First-principles data

TaSnTe₄ (P2/m) was studied in PW91, where its density of states within about 0.2 eV of the Fermi energy equals 0.427 states/eV per atom.
LaAl2 (P6/mmm) was studied in LDA, where its density of states within about 0.2 eV of the Fermi energy equals 0.557 states/eV per atom and its Fermi velocity averaged over the Fermi surface equals 4.520 10⁵ m/s.
An ultrathin sheet of ordered Zr₀.₅Ti₀.₅PCl (+2% in-plane biaxial strain) was studied in LDA, where its density of states within about 0.2 eV of the Fermi energy equals 0.109 states/eV per atom.
Within PBEsol, TaWGe (P3m1) is found to have a density of states within about 0.2 eV of the Fermi energy of 0.582 states/eV per atom and a Fermi velocity averaged over the Fermi surface of 4.453 10⁵ m/s.
1T-TaSe2 (P-3m1) (-1% biaxial strain in the (0001) plane) was studied in PBEsol, where its density of states within about 0.2 eV of the Fermi energy equals 0.490 states/eV per atom and its Fermi velocity averaged over the Fermi surface equals 5.696 10⁵ m/s.
Within PBEsol, ordered NbAs₀.₂₅P₀.₇₅ (Pmm2) is found to have a density of states within about 0.2 eV of the Fermi energy of 0.144 states/eV per atom.
An ultrathin sheet of MoReSe₄ was studied in LDA, where its density of states within about 0.2 eV of the Fermi energy equals 0.480 states/eV per atom.
Within PBE, Hf₂MoNb₂N₅ (I4mm) is found to have a density of states within about 0.2 eV of the Fermi energy of 0.409 states/eV per atom.
CoFe (Cmmm) was studied in PBE, where its density of states within about 0.2 eV of the Fermi energy equals 0.856 states/eV per atom, its electron spin polarization in an energy window around EF equals -64.44 % and its max. atomic spin moment ms equals 2.614 μ_B. As measured, CoFe (Pm-3m) has an ordered moment of 2.9 μB (for Fe, ordered alloy, neutron diffraction and magnetometer).
Within rev-vdW-DF2, TaReS₄ (P-6m2) (6 GPa) is found to have a density of states within about 0.2 eV of the Fermi energy of 0.761 states/eV per atom.
Within RPBE, TaNbC (P3m1) (+4.5% biaxial strain in the (10-10) plane) (remark: doubtful: the k-mesh, or the interpolation on it, may be too coarse) is found to have a density of states within about 0.2 eV of the Fermi energy of 0.325 states/eV per atom.
Within PBE, TiWNi₂Si₄ (P2/m) (2 GPa) is found to have a density of states within about 0.2 eV of the Fermi energy of 0.462 states/eV per atom.